First-principles data

We ran r2SCAN+SOC on an indium atom occupying an aluminum lattice site (InAl) in Al1 Au1 in Cmcm (1/12 substitution) (remark: doubtful) and found that its N(E) within ~0.4 eV of EF is 0.249 states/eV per atom.